Computed values

Li2Zn2PSb (R3m) / RPA@r2SCAN (remark: doubtful: it includes the strain energy of another functional's geometry) / heat of formation: -0.51 eV atom⁻¹
ZrV (P4/nmm, tetragonal) / PET-OMAD-S (machine-learned potential) / heat of formation: 0.10 eV atom⁻¹
gamma-copper monoiodide / PET-MAD-S 1.6 (machine-learned potential) / heat of formation: -0.31 eV atom⁻¹; vs experiment: formation enthalpy = -67.8 kJ/mol (298.15 K)
HfZr₂MoN₄ (P-6m2, hexagonal) / r2SCAN+SOC / heat of formation: -1.41 eV atom⁻¹
Mg₂AuN (R3m, rhombohedral) / HSE (remark: doubtful: it includes the strain energy of another functional's geometry) / heat of formation: -0.59 eV atom⁻¹
Cs₃Bi₃SeS₅ (Cm, monoclinic) / GGA-PBEsol / heat of formation: -0.81 eV atom⁻¹
B₆C (R-3m, rhombohedral) / HSE / heat of formation: -0.03 eV atom⁻¹
α-NaFeO2-type SrHfN₂ / RPA@r2SCAN / heat of formation: -1.51 eV atom⁻¹
GaAlB2Sb4 (Cm) / PET-MAD-S 1.6 (machine-learned potential) / heat of formation: 0.15 eV atom⁻¹
Rb₃YBr₆ (R-3, rhombohedral) / GGA-PBEsol / heat of formation: -1.97 eV atom⁻¹
Hf₂CSi (P6₃/mmc, hexagonal) / HSE / heat of formation: -0.86 eV atom⁻¹
Cd₃PbSn₂S₆ (Pm, monoclinic) / PET-MAD-S 1.6 (machine-learned potential) / heat of formation: -0.62 eV atom⁻¹
InAg₂Bi (Pmmn, orthorhombic) / SevenNet-0 (machine-learned potential) (remark: doubtful: it relaxed to a cell whose proportions differ from the given one's by over 8%) / heat of formation: 0.03 eV atom⁻¹
CuSiO3 (Pmma) / r2SCAN+D3(BJ) (remark: not the ground state) / heat of formation: -2.07 eV atom⁻¹
BaTiAs2O8 (C2/m) / GGA-PBEsol / heat of formation: -2.16 eV atom⁻¹
V₂NAs (P6₃/mmc, hexagonal) / HSE / heat of formation: -0.80 eV atom⁻¹